Simulation summary

the gas-phase dissociative electron attachment e⁻ + Mo(vinyl)F5 → Mo(vinyl)F4⁻ + F was studied in PBE0-D3(BJ)//ωB97X-D3(BJ) (remark: not checked against measurements), where its minimum energy thermochemically required for the reaction at 0 K equals 0.28 eV. Within B2GP-PLYP-D3(BJ)//ωB97X-D3(BJ), the gas-phase dissociative electron attachment e⁻ + SiF2(OiPr) → SiF2⁻ + OiPr (remark: not checked against measurements) is found to have a minimum energy thermochemically required for the reaction at 0 K of 2.74 eV. the gas-phase dissociative electron attachment e⁻ + n-C4H10 → CH3CHCH2CH3 + H⁻ (parent molecule: butane) was studied in PBE0-D3(BJ)//ωB97X-D3(BJ) (remark: not checked against measurements), where its minimum energy thermochemically required for the reaction at 0 K equals 3.39 eV. the gas-phase dissociative electron attachment e⁻ + Hf(OEt)2 → Hf(OEt) + OEt⁻ was studied in r²SCAN-D4//ωB97X-D3(BJ) (remark: not checked against measurements), where its minimum energy thermochemically required for the reaction at 0 K equals 3.35 eV. Within PBE0-D3(BJ)//ωB97X-D3(BJ), the gas-phase dissociative ionization e⁻ + HiPr-fmd → (CH3)2CHNCHNH⁺ (rearranged) + iPr + 2 e⁻ (parent molecule: N,N'-diisopropylformamidine) is found to have a minimum energy thermochemically required for the reaction at 0 K of 9.16 eV. Within ωB97M-V//ωB97X-D3(BJ), the gas-phase dissociative ionization e⁻ + CH2Br2 → CHBr2 + H⁺ + 2 e⁻ is found to have a minimum energy thermochemically required for the reaction at 0 K of 17.58 eV. Within PBE0-D3(BJ)//ωB97X-D3(BJ), the gas-phase dissociative ionization e⁻ + SiF2(OMe) → SiF(OMe) + F⁺ + 2 e⁻ (remark: not checked against measurements) is found to have a minimum energy thermochemically required for the reaction at 0 K of 21.92 eV. Within ωB97M-V//ωB97X-D3(BJ), the gas-phase dissociative electron attachment e⁻ + BOBr → BO⁻ + Br (remark: not checked against measurements) is found to have a minimum energy thermochemically required for the reaction at 0 K of 1.76 eV. Within CCSD(T)//ωB97X-D3(BJ), the gas-phase dissociative ionization e⁻ + HNEt2 → CH3CH2NHCH2 + CH3⁺ + 2 e⁻ (parent molecule: diethylamine) is found to have a minimum energy thermochemically required for the reaction at 0 K of 13.28 eV. the Ti(NH3) + Cl⁺ + 2e⁻ channel in the electron ionization of gas-phase TiCl(NH3) was studied in ωB97M-V//ωB97X-D3(BJ) (remark: not checked against measurements; a ground state's spin is unsure), where its minimum energy thermochemically required for the reaction at 0 K equals 17.72 eV. the electron-attachment-induced cleavage of vapor-phase Si2Br6 into neutral SiBr3SiBr2 and the atomic bromine anion (parent molecule: hexabromodisilane) was studied in B2GP-PLYP-D3(BJ)//ωB97X-D3(BJ) (remark: not checked against measurements), where its minimum energy thermochemically required for the reaction at 0 K equals 0.51 eV. the C2H3 + H⁺ + 2e⁻ channel in the electron ionization of gas-phase C2H4 (parent molecule: ethylene) was studied in B2GP-PLYP-D3(BJ)//ωB97X-D3(BJ) (remark: this method's mean absolute error is over its lab check's limit), where its minimum energy thermochemically required for the reaction at 0 K equals 18.22 eV. Within B2GP-PLYP-D3(BJ)//ωB97X-D3(BJ), the gas-phase ion-pair formation e⁻ + InMe(dmae) → InMe⁻ + dmae⁺ (rearranged) + e⁻ (dmae: 2-dimethylaminoethoxo) (remark: not checked against measurements) is found to have a minimum energy thermochemically required for the reaction at 0 K of 7.12 eV. Within PBE0-D3(BJ)//ωB97X-D3(BJ), the gas-phase dissociative electron attachment e⁻ + Sc(vinyl)Cl2 → Sc(vinyl)Cl⁻ + Cl (remark: not checked against measurements) is found to have a minimum energy thermochemically required for the reaction at 0 K of 4.34 eV. the electron-induced ion-pair dissociation of gaseous Ru(CO)4(N2) into CO⁺ and Ru(CO)3(N2)⁻ was studied in PBE0-D3(BJ)//ωB97X-D3(BJ) (remark: not checked against measurements), where its minimum energy thermochemically required for the reaction at 0 K equals 13.60 eV. Within r²SCAN-D4//ωB97X-D3(BJ), the gas-phase ion-pair formation e⁻ + WF3Cl → WF3⁺ + Cl⁻ + e⁻ (remark: not checked against measurements; a ground state's spin is unsure) is found to have a minimum energy thermochemically required for the reaction at 0 K of 8.72 eV. the gas-phase dissociative ionization e⁻ + tBuNH2 → NHtBu + H⁺ + 2 e⁻ (parent molecule: tert-butylamine) was studied in r²SCAN-D4//ωB97X-D3(BJ), where its minimum energy thermochemically required for the reaction at 0 K equals 17.64 eV. the gas-phase dissociative electron attachment e⁻ + EtCOMe → CH3CHC(O)CH3⁻ + H (parent molecule: 2-butanone) was studied in CCSD(T)//ωB97X-D3(BJ) (remark: not checked against measurements), where its minimum energy thermochemically required for the reaction at 0 K equals 2.34 eV. Within ωB97M-V//ωB97X-D3(BJ), the electron-induced ion-pair dissociation of gaseous MnH(CO)4 into CO⁺ and MnH(CO)3⁻ (remark: not checked against measurements; the double hybrid and the other functionals disagree; spin-contaminated) is found to have a minimum energy thermochemically required for the reaction at 0 K of 14.09 eV. Within r²SCAN-D4//ωB97X-D3(BJ), the gas-phase dissociative ionization e⁻ + GaCl3(NMe3) → GaCl2(NMe3) + Cl⁺ + 2 e⁻ (remark: not checked against measurements) is found to have a minimum energy thermochemically required for the reaction at 0 K of 17.50 eV. Within ωB97M-V//ωB97X-D3(BJ), the gas-phase dissociative ionization e⁻ + SnH2(py) → SnH(py)⁺ + H + 2 e⁻ (py: pyridine) (remark: not checked against measurements) is found to have a minimum energy thermochemically required for the reaction at 0 K of 8.37 eV. Within r²SCAN-D4//ωB97X-D3(BJ), the gas-phase dissociative ionization e⁻ + SnH(vinyl) → SnH + C2H3⁺ + 2 e⁻ (remark: not checked against measurements) is found to have a minimum energy thermochemically required for the reaction at 0 K of 11.28 eV. the gas-phase DI process e⁻ + CuF(NH2) → 2e⁻ + CuF⁺ + NH2 was studied in r²SCAN-D4//ωB97X-D3(BJ) (remark: not checked against measurements), where its minimum energy thermochemically required for the reaction at 0 K equals 13.37 eV. the AlH(PH3) + H⁺ + 2e⁻ channel in the electron ionization of gas-phase AlH2(PH3) was studied in CCSD(T)//ωB97X-D3(BJ) (remark: not checked against measurements), where its minimum energy thermochemically required for the reaction at 0 K equals 15.98 eV.